[HSE03] orthorhombic ZrMoSi(001) (Pnma), 16.3 Å film: work function = 4.12 eV
[optB88-vdW] tetragonal LiZn2GaO4 (I-42m), Cu-on-Zn substitution, 1 in 8: total magnetic moment per cell = 1 Bohr magnetons, maximum atom-resolved spin moment = 0.562 Bohr magnetons
[SevenNet-0 (machine-learned potential)] monoclinic Ba2Zr3O8 (C2/m), neutral vacant Ba site, 26-atom cell, from the pure elements: ΔEf = 8.83 eV
[N12] cubic spinel ZnGa2O4, Nb-on-Zn substitution, 1 in 4 (remark: doubtful: the moment doesn't fit the electron count, so bands are partly filled on this k-mesh): total magnetic moment per cell = 2.117 Bohr magnetons, maximum atom-resolved spin moment = 1.448 Bohr magnetons